[r2SCAN+rVV10 shifted to the HSE06 gap] Er2NCl3 in C2/m (remark: 4f levels left out): optical absorption edge at 1 μm⁻¹ (direct transitions only) = 3.86 eV, theoretical onset energy in excess of the band gap Eg = 0.80 eV, optical absorption edge at 10 μm⁻¹ (direct transitions only) = 4.64 eV, direct contribution to the absorption coefficient at 589 nm = 0.00 per μm, ideal solar conversion efficiency of a 0.5 micron thick PV cell without phonon-assisted absorption = 0.1 %